Calculated properties

HSE06 on r²SCAN+rVV10 geometries gives polar orthorhombic (Pca21) HfO2 with Al on 12.5% of the cation sites and W on 6.25% of the cation sites (stress-free, one quasi-random Hf26Al4W2O64 cell, uniform polarization reversal with oxygen crossing the cation planes, through Pbcm) (remark: not checked against measurements) an activation barrier for ferroelectric switching of 204.8 meV per formula unit.